{"formula": "monoclinic PtSnSSe3", "sg": "C2/m", "xc": "PBE", "remark": "doubtful", "effective mass of electrons [m_e]": 0.66}
{"formula": "NbSeSBr2", "sg": "C2/m", "xc": "r2SCAN+D3(BJ)", "effective mass of electrons [m_e]": 1.34}